XeF₂ adsorbed at a hydroxylated wurtzite ZnO(0001) surface bearing 5.6 OH in bridging sites per nm² (coverage 0.92 per nm², intact) was studied in r2SCAN+rVV10 (remark: not checked against measurements; the slab has an unscreened polarization field; at best metastable, as a reacted form is lower in r2SCAN+rVV10), where its adsorption energy (negative if bound) equals -0.50 eV.

Within LAK on r2SCAN geometries, an O atom (bonded to 1 Ga and 2 Zn; 2.98 Å from the defect) at interstitial H (charge -1; as a hydroxyl; nearest metals Zn at 2.2 Å, Zn at 2.3 Å, Zn at 2.4 Å, Zn at 2.5 Å and Zn at 2.8 Å) in amorphous oxide of Ga and Zn in the atomic ratio 1:1 (remark: such values missed their lab check; a learned potential made the glass; metals trap two of the electrons; includes a lasting rearrangement of the glass) is found to have a quadrupole coupling C_Q of ¹⁷O of 4.93 MHz.

the reaction SiFI3* → SiI3* + F* on Si-terminated hexagonal MoSi2(10-11) was studied in rev-vdW-DF2, where its F-Si distance in the transition state (breaking bond) equals 1.76 Å, its magnitude of the transition state's imaginary frequency (rigid slab) equals 55 cm-1, its net Bader charge on the adsorbate in the transition state equals -0.40 e and its zero-point correction to the forward barrier equals -0.04 eV.

an AbbA BccB-stacked parallel GaS bilayer (under a vertical pressure of 1 GPa, sites lettered from the bottom, anions in capitals) was studied in rev-vdW-DF2 with spin-orbit coupling (remark: not checked against measurements), where its mean electrostatic potential at the upper layer's atoms minus the lower's equals -23.2 mV.

Within LC-ωPBE-D3(BJ)/SMD//B3LYP-D4, aqueous-phase H₃PO₄ attack cleaving the B–O linkage of a B(OH)₂-OSi(OH)₃ cluster representing borosilicate glass (4 further explicit waters, etchant at 1 mol/L, associative path) (remark: this method missed its lab check; the change with temperature is unreliable) is found to have a log10 of the Eyring rate per bond in s⁻¹ (80 °C, 1 mol/L of etchant) of 3.2 and a log10 of the Eyring rate per bond in s⁻¹ (160 °C, 1 mol/L of etchant) of 3.0.

Within HISS, Mg on Si's site next to Si on N's site in β-Si3N4 (space group P63/m) (on the N site with 3 Si neighbours at a mean 1.73 Å, net spin 1 μB at charge +2 and 0 μB at charge +1, in a metastable form at charge +2) is found to have a mass-weighted displacement ΔQ between the charge states (+2/+1) of 1.75 amu^½ Å and a largest displacement of an atom between the charge states (+2/+1) of 0.23 Å.

the reaction Al(iPr-amd)(C2H5)* → Al(iPr-amd)* + C2H5* on Al-terminated Ni2Al3(10-11) (iPr-amd: N,N'-diisopropylacetamidinate) was studied in r2SCAN+rVV10//rev-vdW-DF2 (remark: this method puts whole depositions too far uphill), where its reaction energy (each species adsorbed separately) equals 0.37 eV.

the reaction cyclo[C(CH3)(CHC(CH3)(O))OSi]* → SiOC(CH3)(CHC(CH3)(O))* on Rh(100) was studied in rev-vdW-DF2 (remark: this method missed its lab check; further bonds break past the saddle), where its activation barrier from the adsorbed reactant equals 1.32 eV.

Within harmonic transition-state theory on rev-vdW-DF2, the reaction Ni(dmap)2* → Ni(CH3N(CH3)CH2C(CH3)O)(dmap)* + H* on Al/Ni-terminated NiAl(110) precovered with 11.0 H per nm² (1.64 nm² cell, dmap: 1-dimethylamino-2-propoxide) (remark: this method missed its lab check on clean surfaces' barriers; the saddle has no imaginary mode on a rigid slab; any barrier to entering the layer is left out; may be too fast, as any rise to the separated fragments isn't counted) is found to have a log10 of the reaction probability per collision from the gas (300 °C, if the layer doesn't block it) of -2.6.

an orthorhombic (Pca2_1) ZrO₂(001) ferroelectric capacitor with Ti(0001) electrodes at zero bias (8 cation planes thick, hcp Ti strained to fit the film, abrupt single-domain model, polarization counted from cubic fluorite) was studied in PBEsol on r2SCAN+rVV10 geometries (remark: the same calculation in HSE06 missed its lab check; the film became distorted at an interface), where its electron barrier (interface that the polarization points away from) equals 0.66 eV and its electron barrier (interface that the polarization points toward) equals 0.36 eV.

Within r2SCAN+rVV10, a neutral Se atom on Ge's site in H-covered Ge(001)-2×1 (1.28 nm² cell) (remark: includes a rearrangement of the surface) is found to have a mean length of the Se atom's bonds to the host (in the top atomic layer) of 2.56 Å and a mean length of the Se atom's bonds to the host (in the third atomic layer (under a dimer row)) of 2.49 Å.

Within HSE, a niobium substitutional on zirconium adjacent to a calcium substitutional on zirconium in m-zirconia (in its lowest form at each charge) (remark: the supercell may bias an open shell's anisotropy; its two charges lie on unlike sites or axes; not checked against measurements) is found to have a transition level above the valence band top at a hydrostatic volume change of -1.5% (-1/-2) of 4.308 eV, a transition level above the valence band top at a hydrostatic volume change of +1.5% (-1/-2) of 4.240 eV, a transition level above the valence band top at -2% biaxial strain in the (001) plane (-1/-2) of 4.482 eV, a transition level above the valence band top at +2% biaxial strain in the (001) plane (-1/-2) of 4.102 eV, a transition level above the valence band top at -1% strain under uniaxial stress along [100] (-1/-2) of 4.317 eV and a transition level above the valence band top at +1% strain under uniaxial stress along [100] (-1/-2) of 4.212 eV.

Within LAK on r2SCAN geometries, an O atom (bonded to 3 In; to 4 In without the defect; 2.88 Å from the defect) at an O vacancy holding two H (charge 0; as two H on metals; the missing O was bonded to 2 In and 1 Zn; nearest metals Zn at 2.0 Å, In at 2.2 Å, In at 2.5 Å, Zn at 2.7 Å and In at 3.5 Å) in amorphous In-Zn oxide (In:Zn = 5:1) (remark: such values missed their lab check; a learned potential made the glass; includes a lasting rearrangement of the glass) is found to have a quadrupole coupling C_Q of ¹⁷O of 2.82 MHz.

Within r²SCAN, a (1 0 0)-oriented tetragonal ruthenium dioxide surface (space group P4₂/mnm) (rutile-type structure, 17.9 Å slab, relaxed in the 1×1 cell, cut between atomic planes 0.50 Å apart, with O outermost on both sides, for the outermost O atom) is found to have an outward displacement from the bulk site of 0.09 Å, a lateral displacement from the bulk site of 0.27 Å, a Bader charge of -0.81 e and a shortest O-Ru distance of 1.901 Å.

h-BN-like BeO with 16.7% Mg substitution on the cation sublattice, layers constrained to be planar (stress-free, one quasi-random Be40Mg8O48 cell) was studied in GGA-PBEsol (remark: not checked against measurements), where its energy relative to the wurtzite phase equals 249.0 meV per formula unit.

Within ωB97M-V//r2SCAN+rVV10, the reaction O-H* + Ta(NtBu)(NEt2)3 → O-Ta(NtBu)(NEt2)2* + HNEt2 (first ligand exchange) on amorphous HfO2 with 6.7 OH per nm² (1.19 nm² cell) (remark: r2SCAN+rVV10 missed its lab check on barriers; a barrierless path may exist; one patch of a glass that a learned potential made; other bonds change too) is found to have an overall barrier (largest rise from any state to a later one, desorption included) of 0.82 eV.

Within r²SCAN, an O atom (bonded to 4 In; 3.73 Å from the defect) at interstitial H (charge -1; as a hydroxyl; nearest metals In at 2.4 Å, In at 2.5 Å, In at 2.5 Å, In at 2.6 Å and Ga at 3.0 Å) in amorphous oxide of In and Ga in the atomic ratio 2:1 (remark: not checked against measurements; a learned potential made the glass; metals trap two of the electrons, and in HSE06 such forms are almost never as stable as charge +1; includes a lasting rearrangement of the glass; without the cell's charged background, about 0.2 eV higher per unit of positive charge; with the core hole its sign may differ) is found to have an initial-state O 1s binding-energy shift (relative to its element's mean in the defect-free film) of 0.00 eV and an initial-state O 1s binding-energy shift (relative to the same atom without the defect) of 0.23 eV.

Within HSE, interstitial hydrogen in amorphous gallium tin oxide (Ga:Sn = 1:1) (mean over sites) (remark: a learned potential made the glass; probably too shallow; leaves out levels buried in the valence band, so may be too shallow) is found to have a filled Kohn-Sham level of H relative to the conduction band minimum (charge -1) of -1.98 eV.

A C atom (in C6H14O3V; bonded to 3 H and C; one of 4 alike) of the adsorbed product of the step Si-H* + VO(OiPr)3 → Si-VO(OiPr)2* + iPrOH on (2×1)-reconstructed Si(100) surface with each dimer atom capped by one H (coverage 0.85 per nm²) was studied in HSE06 ΔSCF on r2SCAN+rVV10 geometries (remark: not checked against measurements; the product may have lower forms), where its core-level C 1s binding-energy shift (relative to C bonded to 3 H and C in gaseous VO(OiPr)3) equals -0.63 eV.

One impact of a neutral 5 eV H atom on single layer of WSe₂ (incident along the normal, aimed at a point 0.1 Å from the highest W atom, on a line that passes 1.84 Å from Se at the top and 1.87 Å from Se at the top, slab at 0 K, depths below the host's highest atom, negative above it) was studied in r2SCAN molecular dynamics (remark: one trajectory, not a mean), where its kinetic energy of the projectile (at 0.3 fs) equals 5.07 eV, its kinetic energy of the projectile (at 2.3 fs) equals 5.08 eV, its kinetic energy of the projectile (at 4.3 fs) equals 4.92 eV, its kinetic energy of the projectile (at 6.4 fs) equals 4.45 eV, its kinetic energy of the projectile (at 8.6 fs) equals 4.47 eV and its kinetic energy of the projectile (at 11.4 fs) equals 0.06 eV.

A C atom (bonded to 2 H, O and C; one of 3 alike) of intact adsorbed (3-aminopropyl)triethoxysilane on adsorbate-free Mo(110) (coverage 0.65 per nm²) was studied in RPBE ΔSCF on r2SCAN+rVV10 geometries (remark: not checked against measurements), where its core-level C 1s binding-energy shift (relative to C bonded to 2 H, O and C in gaseous APTES, after adding the adsorbate-free surface's work function) equals -0.79 eV.

F on O's site next to Ti on Hf's site in HfSiO4 (space group I41/amd) (in its lowest form at each charge) was studied in HSE (remark: the supercell may bias an open shell's anisotropy; not checked against measurements), where its slope of the formation energy with tensile biaxial strain in the (001) plane (charge 0) equals 26 meV/%, its slope of the formation energy with tensile strain under uniaxial stress along [100] (charge 0, minimum over orientations) equals -26 meV/% and its slope of the formation energy with tensile strain under uniaxial stress along [100] (charge 0, maximum over orientations) equals 51 meV/%.

Within r²SCAN, a Ga atom (bonded to 4 O; 2.94 Å from the defect) at an O vacancy holding one H (charge -1; as H on metal; the missing O was bonded to 1 In, 1 Ga and 1 Zn; nearest metals Zn at 1.7 Å, In at 1.9 Å, Ga at 2.3 Å, Ga at 2.6 Å and Ga at 3.1 Å) in amorphous InGaZnO4 (remark: such values missed their lab check; a learned potential made the glass; it may ionize in a larger cell; metals trap two of the electrons, and in HSE06 such forms are almost never as stable as charge +1) is found to have a quadrupole coupling C_Q of ⁷¹Ga of -13.4 MHz and a field-gradient asymmetry η of 0.76.

Within harmonic transition-state theory on r2SCAN+rVV10//rev-vdW-DF2, the elementary step NH₃* → NH₂* + H* on Ru(101̄5) precovered with 1.8 cyclopentadienyl groups per nm² (1.69 nm² cell) (remark: the same calculation in rev-vdW-DF2 missed its lab check on clean surfaces' barriers) is found to have a log10 of the forward rate constant in s⁻¹ (200 °C) of 5.6, a log10 of the forward rate constant in s⁻¹ (300 °C) of 6.8, a log10 of the forward rate constant in s⁻¹ (400 °C) of 7.7 and a log10 of the backward rate constant in s⁻¹ (300 °C, per site at unit coverages) of -0.8.